First-principles data

According to r²SCAN, an O atom (bonded to 2 Ga and 1 Zn; 3.78 Å from the defect) at an O vacancy holding two H (charge +2; as one H on metal and a hydroxyl; the missing O was bonded to 1 In and 3 Zn; nearest metals Zn at 1.9 Å, In at 1.9 Å, Zn at 2.0 Å, Zn at 3.1 Å and Zn at 3.2 Å) in amorphous InGaZnO4 of low density (4.75 g/cm³) (remark: such values missed their lab check; a learned potential made the glass) has a quadrupole coupling C_Q of ¹⁷O of 5.62 MHz and a field-gradient asymmetry η of 0.40.